DFT results

compound  space group  system  functional  remark  ionization energy [eV]
PtS<sub>2</sub> (platinum disulphide)  #166  (0001)-oriented surface  r2SCAN+D4  -  6.21
Ho<sub>6</sub>O<sub>12</sub>W  #148  (0001)-oriented surface  r²SCAN  4f levels left out  6.17
CsIn5S8  C2/m  (201) surface  r2SCAN+rVV10  -  5.36
CaBeSe2  I-42d  (110) surface  r²SCAN  -  4.61
Ag<sub>3</sub>Ba<sub>4</sub>Mn<sub>2</sub>O<sub>4</sub>Se<sub>4</sub>  #72  (010)-oriented surface  r²SCAN  -  4.10
InScTe<sub>3</sub>  #36  (010)-oriented surface  r2SCAN+rVV10  -  5.64
MgMn2Sb2  P-3m1  (20-21) surface  r²SCAN  -  4.49
tetragonal germanium(IV) oxide  -  (100)-oriented surface  r2SCAN+rVV10  -  8.73
AgCoF<sub>6</sub>  #2  (010)-oriented surface  r²SCAN  -  8.86
GaNaO<sub>6</sub>Si<sub>2</sub> clinopyroxene  -  (110)-oriented surface  r²SCAN  -  7.93
pyrite-type osmium diselenide  -  (100)-oriented surface  r²SCAN  -  4.96
Ba<sub>2</sub>I<sub>2</sub>Te  #166  (0001)-oriented surface  r2SCAN+rVV10  -  6.56